| formula | space group | method | mass that the first step takes up as S [%] |
|---|---|---|---|
| Y₃Cu₉Al₂ | Immm, No. 71 | DFT (r2SCAN) | 2.5 |